Simulation summary

[ωB97M-V//PBE0-D3(BJ)] gas-phase reaction SiMe2Cl2 + NH3 → SiMeCl2(NH2) + CH4: reaction enthalpy ΔHr at T = 298 K = -58.2 kJ mol⁻¹, G(products) − G(reactants) at 298 K and 1 bar = -59 kJ mol⁻¹, G(products) − G(reactants) at 500 K and 1 bar = -60 kJ mol⁻¹, G(products) − G(reactants) at 700 K and 1 bar = -60 kJ mol⁻¹
[ωB97M-V//ωB97X-D3(BJ)] addition reaction MoOCl₄ + HCl → Mo(OH)Cl₅ in the gas phase (remark: not checked against measurements): enthalpy change of the reaction at 298 K = 93.1 kJ mol⁻¹, reaction free energy ΔG at 100 °C and 1 bar = 143.3 kJ mol⁻¹, reaction free energy ΔG at 200 °C and 1 bar = 157.0 kJ mol⁻¹, reaction free energy ΔG at 300 °C and 1 bar = 170.6 kJ mol⁻¹, reaction free energy ΔG at 400 °C and 1 bar = 184.2 kJ mol⁻¹
[r²SCAN-D4//PBE0-D3(BJ)] gas-phase reaction BHF2 → BF + HF (remark: not checked against measurements): reaction enthalpy ΔrH at T = 298 K = 384.3 kJ mol⁻¹
[PW6B95-D3(BJ)//ωB97X-D3(BJ)] gas-phase protolysis Ir(acac)3 + HCl → Ir(acac)2Cl + Hacac, Hacac: acetylacetone (enol), acac: acetylacetonate (remark: the same calculation in ωB97M-V missed its lab check on transition metals' reaction enthalpies): enthalpy change of the reaction at 298 K = 95.2 kJ mol⁻¹
[PBE0-D3(BJ)] the gas-phase reaction Ba(NMe2)2 → BaH(NMe2) + MeN=CH2 (remark: not checked against measurements): reaction enthalpy ΔHr at T = 298 K = 181.2 kJ mol⁻¹, reaction entropy at a temperature of 298 K and a pressure of 1 bar = 169 J/(mol K)
[CCSD(T)//ωB97X-D3(BJ)] the gas-phase protolysis GaF3 + HCl → GaClF2 + HF: enthalpy change of the reaction at 298 K = -33.6 kJ mol⁻¹
[ωB97M-V//ωB97X-D3(BJ)] abstraction ZrF₄(g) + H(g) → ZrF₃(g) + HF(g) (remark: this method missed its lab check on transition metals' reaction enthalpies): enthalpy change of the reaction at 298 K = 86.6 kJ mol⁻¹, reaction free energy ΔG at 100 °C and 1 bar = 68.2 kJ mol⁻¹, reaction free energy ΔG at 200 °C and 1 bar = 64.0 kJ mol⁻¹, reaction free energy ΔG at 300 °C and 1 bar = 60.1 kJ mol⁻¹, reaction free energy ΔG at 400 °C and 1 bar = 56.5 kJ mol⁻¹
[PBE0-D3(BJ)] the gas-phase reaction MoO2(acac)2 + H2 → MoO2H(acac) + Hacac, acac: acetylacetonato (remark: not checked against measurements): reaction enthalpy ΔHr at T = 298 K = 99.0 kJ mol⁻¹, reaction entropy at a temperature of 298 K and a pressure of 1 bar = 97 J/(mol K)
[ωB97M-V//ωB97X-D3(BJ)] gas-phase ligand exchange Mo(N(CH3)2)4 + SiH2Cl2 → Mo(N(CH3)2)3Cl + SiH2ClN(CH3)2 (remark: not checked against measurements): enthalpy change of the reaction at 298 K = -45.4 kJ mol⁻¹, reaction free energy ΔG at 100 °C and 1 bar = -54.6 kJ mol⁻¹, reaction free energy ΔG at 200 °C and 1 bar = -56.9 kJ mol⁻¹, reaction free energy ΔG at 300 °C and 1 bar = -59.2 kJ mol⁻¹, reaction free energy ΔG at 400 °C and 1 bar = -61.3 kJ mol⁻¹
[r²SCAN-D4//ωB97X-D3(BJ)] protolytic elimination of HCl from HfCl₄ + HCOOH to form Hf(HCOO)Cl₃ in the gas phase (remark: the same calculation in ωB97M-V missed its lab check on transition metals' reaction enthalpies): enthalpy change of the reaction at 298 K = -2.6 kJ mol⁻¹
[CCSD(T)//PBE0-D3(BJ)] gas-phase reaction CH3C(O)CHO → CH3CO + HCO (remark: not checked against measurements): reaction enthalpy ΔrH at T = 298 K = 300.0 kJ mol⁻¹
[r²SCAN-D4//ωB97X-D3(BJ)] TaBr₅ + AlI₃ → TaBr₄I + AlBrI₂ (gas-phase ligand exchange) (remark: not checked against measurements): enthalpy change of the reaction at 298 K = 2.6 kJ mol⁻¹
[ωB97M-V//PBE0-D3(BJ)] gas-phase reaction AlEt3 + HF → AlEt2F + C2H6: reaction enthalpy ΔHr at T = 298 K = -202.7 kJ mol⁻¹, G(products) − G(reactants) at 298 K and 1 bar = -207 kJ mol⁻¹, G(products) − G(reactants) at 500 K and 1 bar = -211 kJ mol⁻¹, G(products) − G(reactants) at 700 K and 1 bar = -214 kJ mol⁻¹
[ωB97M-V//ωB97X-D3(BJ)] gas-phase protolysis CoCp(CO)2 + HCl → CoCl(CO)2 + CpH (remark: this method missed its lab check on transition metals' reaction enthalpies): enthalpy change of the reaction at 298 K = 25.4 kJ mol⁻¹, reaction free energy ΔG at 100 °C and 1 bar = 2.6 kJ mol⁻¹, reaction free energy ΔG at 200 °C and 1 bar = -3.2 kJ mol⁻¹, reaction free energy ΔG at 300 °C and 1 bar = -8.9 kJ mol⁻¹, reaction free energy ΔG at 400 °C and 1 bar = -14.4 kJ mol⁻¹
[r²SCAN-D4//ωB97X-D3(BJ)] protolytic elimination of H₂ from SiHCl₃ + HCl to form SiCl₄ in the gas phase: enthalpy change of the reaction at 298 K = -80.9 kJ mol⁻¹
[ωB97M-V//PBE0-D3(BJ)] the gas-phase reaction Mo(iPrCp)2H2 + NH3 → Mo(iPrCp)2H(NH2) + H2 (remark: not checked against measurements): reaction enthalpy ΔHr at T = 298 K = 70.3 kJ mol⁻¹, G(products) − G(reactants) at 298 K and 1 bar = 81 kJ mol⁻¹, G(products) − G(reactants) at 500 K and 1 bar = 88 kJ mol⁻¹, G(products) − G(reactants) at 700 K and 1 bar = 93 kJ mol⁻¹
[PBE0-D3(BJ)] gas-phase reaction SbH2(OEt) → SbH3 + MeCHO (remark: not checked against measurements): reaction enthalpy ΔHr at T = 298 K = 67.1 kJ mol⁻¹, reaction entropy at a temperature of 298 K and a pressure of 1 bar = 158 J/(mol K)
[ωB97M(2)//PBE0-D3(BJ)] the gas-phase reaction Sn(hfac)2 + H2O → Sn(OH)(hfac) + Hhfac, hfac: hexafluoroacetylacetonato (remark: not checked against measurements): reaction enthalpy ΔHr at T = 298 K = 62.7 kJ mol⁻¹
[ωB97M-V//ωB97X-D3(BJ)] bimolecular gas-phase abstraction step SiH₃ + WBr₅ → SiH₃Br + WBr₄ (remark: this method missed its lab check on transition metals' reaction enthalpies; strong spin-orbit coupling is left out): enthalpy change of the reaction at 298 K = -225.2 kJ mol⁻¹, reaction free energy ΔG at 100 °C and 1 bar = -223.7 kJ mol⁻¹, reaction free energy ΔG at 200 °C and 1 bar = -222.8 kJ mol⁻¹, reaction free energy ΔG at 300 °C and 1 bar = -221.7 kJ mol⁻¹, reaction free energy ΔG at 400 °C and 1 bar = -220.4 kJ mol⁻¹
[ωB97M-V//ωB97X-D3(BJ)] homogeneous gas reaction TaI₅ + SiH₂ → Ta(SiH₂I)I₄ (bond insertion) (remark: this method missed its lab check on transition metals' reaction enthalpies; the bond is only partly broken in the product): enthalpy change of the reaction at 298 K = -227.9 kJ mol⁻¹, reaction free energy ΔG at 100 °C and 1 bar = -167.5 kJ mol⁻¹, reaction free energy ΔG at 200 °C and 1 bar = -151.0 kJ mol⁻¹, reaction free energy ΔG at 300 °C and 1 bar = -134.6 kJ mol⁻¹, reaction free energy ΔG at 400 °C and 1 bar = -118.4 kJ mol⁻¹
[CCSD(T)//ωB97X-D3(BJ)] gas-phase reaction CH3C(O)OH + cyclo[NHSiH2NHSiH2] → CH3C(O)OSiH2NHSiH2NH2, second reactant: a molecular model of a silazane ring of two Si; surface modeled: silicon nitride (remark: not checked against measurements; a structure keeps a stray imaginary mode): enthalpy change of the reaction at 298 K = -141.1 kJ mol⁻¹
[ωB97M-V//ωB97X-D3(BJ)] gas-phase protolysis Ir(EtCp)(chd) + HCl → Ir(chd)Cl + EtCpH, EtCpH: 1-ethylcyclopentadiene, chd: 1,3-cyclohexadiene (remark: this method missed its lab check on transition metals' reaction enthalpies): enthalpy change of the reaction at 298 K = 112.6 kJ mol⁻¹, reaction free energy ΔG at 100 °C and 1 bar = 91.3 kJ mol⁻¹, reaction free energy ΔG at 200 °C and 1 bar = 85.9 kJ mol⁻¹, reaction free energy ΔG at 300 °C and 1 bar = 80.6 kJ mol⁻¹, reaction free energy ΔG at 400 °C and 1 bar = 75.5 kJ mol⁻¹
[PBE0-D3(BJ)] the gas-phase reaction Mo(NMe2)6 + H2O → Mo(NMe2)5(OH) + HNMe2 (remark: not checked against measurements): reaction enthalpy ΔHr at T = 298 K = -15.7 kJ mol⁻¹, reaction entropy at a temperature of 298 K and a pressure of 1 bar = 63 J/(mol K)
[ωB97M(2)//PBE0-D3(BJ)] gas-phase reaction Ir(acac)(CO)2 + H2 → IrH(CO)2 + Hacac, acac: acetylacetonato (remark: not checked against measurements): reaction enthalpy ΔHr at T = 298 K = 203.1 kJ mol⁻¹
[PBE0-D3(BJ)//ωB97X-D3(BJ)] oxidative addition reaction IrCl(CO)₃ + Si₂H₆ → Ir(SiH₃)₂Cl(CO)₃ in the gas phase (remark: the same calculation in ωB97M-V missed its lab check on transition metals' reaction enthalpies): enthalpy change of the reaction at 298 K = -96.4 kJ mol⁻¹
[r²SCAN-D4//PBE0-D3(BJ)] the gas-phase reaction HfCp2Cl2 + HF → HfCpFCl2 + CpH (remark: not checked against measurements): reaction enthalpy ΔHr at T = 298 K = -47.2 kJ mol⁻¹
[ωB97M-V//ωB97X-D3(BJ)] NbF₅ + AlH(CH₃)₂ → NbHF₄ + Al(CH₃)₂F (gas-phase ligand exchange) (remark: not checked against measurements): enthalpy change of the reaction at 298 K = -37.2 kJ mol⁻¹, reaction free energy ΔG at 100 °C and 1 bar = -42.2 kJ mol⁻¹, reaction free energy ΔG at 200 °C and 1 bar = -43.6 kJ mol⁻¹, reaction free energy ΔG at 300 °C and 1 bar = -45.1 kJ mol⁻¹, reaction free energy ΔG at 400 °C and 1 bar = -46.5 kJ mol⁻¹
[CCSD(T)//PBE0-D3(BJ)] the gas-phase reaction ZnHI → Zn + HI (remark: not checked against measurements): reaction enthalpy ΔHr at T = 298 K = 133.0 kJ mol⁻¹
[ωB97M-V//PBE0-D3(BJ)] the gas-phase reaction SiH3Cl + H2O → SiH3(OH) + HCl: reaction enthalpy ΔHr at T = 298 K = 5.6 kJ mol⁻¹, G(products) − G(reactants) at 298 K and 1 bar = 4 kJ mol⁻¹, G(products) − G(reactants) at 500 K and 1 bar = 3 kJ mol⁻¹, G(products) − G(reactants) at 700 K and 1 bar = 2 kJ mol⁻¹
[ωB97M-V//PBE0-D3(BJ)] the gas-phase reaction Y(OMe)3 + NH3 → Y(NH2)(OMe)2 + MeOH (remark: not checked against measurements): reaction enthalpy ΔHr at T = 298 K = 78.3 kJ mol⁻¹, G(products) − G(reactants) at 298 K and 1 bar = 79 kJ mol⁻¹, G(products) − G(reactants) at 500 K and 1 bar = 78 kJ mol⁻¹, G(products) − G(reactants) at 700 K and 1 bar = 77 kJ mol⁻¹
[ωB97M-V//PBE0-D3(BJ)] gas-phase reaction CH3NHCHCH2 → CH2CHNH + CH3: reaction enthalpy ΔrH at T = 298 K = 301.2 kJ mol⁻¹
[r²SCAN+rVV10//PBE0-D3(BJ)] gas-phase reaction Rh(EtCp)(cod) → RhH(cod) + cyclo[C(CHCH3)CHCHCHCH], cod: 1,5-cyclooctadiene (remark: not checked against measurements): reaction enthalpy ΔrH at T = 298 K = 316.5 kJ mol⁻¹